Task: estimate the LDA+U result for tetragonal barium tin oxide (BaSnO3) (I4/m, no. 87).
Answer: hole effective mass (harmonic mean over directions) 6.329 mₑ